DFT results

tetragonal Sc4SbTe3 (space group I4/mmm) | SevenNet-l3i5 (machine-learned potential) (remark: without LO-TO splitting) | top zone-centre optical mode: 198 cm⁻¹
monoclinic Cd4SnSe2Te3 (space group C2) | DFT (LDA) | density of states N(E) averaged over approximately E_F ± 0.4 eV: 0.207 states/eV per atom
tetragonal HfCrN(100) surface (space group P4/nmm), 4.6 Å thick film | DFT-PBEsol (remark: doubtful) | workfunction: 3.94 eV
orthorhombic ZrTi2Ir2RhIn3 (space group Amm2) | DFT-HSE06 (remark: doubtful: the average over energy may be far from the value at the Fermi level itself, and can even change the other way) | density of states N(E) averaged over approximately E_F ± 0.4 eV: 0.242 states/eV per atom